Crystal, Symmetry, Case, Functional, Mean initial-state estimate of the Bi 4f7/2 binding energy [eV], Range of the initial-state estimates of Bi 4f7/2 over the sites [eV]
Bi2SbSe3, P-3m1, element: Bi, "r²SCAN, initial state alone", 158.12, 0.03